We ran PBEsol on HSE06 geometries on the S_O-C_O complex in monoclinic hafnium oxide [P21/c, no. 14] (charge -1, spin 1/2, on the O site with 4 Hf at a mean 2.20 Å and the O site with 3 Hf at a mean 2.08 Å, about C1 symmetry, nucleus: S with 4 Hf at 2.37 to 3.02 Å, 1 C at 2.39 Å and 1 O at 2.70 Å, part of the defect, 2.39 Å from the atom with the most spin) (remark: this charge is never the stable one) and found that its local spin population from Voronoi analysis is 0.227 electrons.

When the Sc_Si-P_C complex in 4H-silicon carbide (4H polytype, charge +1, spin 1/2, on the quasi-cubic site of C and the quasi-cubic site of Si, about Cs symmetry, nucleus: C with 4 Si at 1.87 to 1.90 Å, 2.77 Å from the atom with the most spin, mean of 2 alike) is calculated with r2SCAN on HSE06 geometries, the local spin population from Voronoi analysis is 0.068 electrons.